DFT results

DFT-HSE06 gives tetragonal GeSc2Se2Te2 [I-4m2, #119] a theoretical direct band gap of 1.120 eV.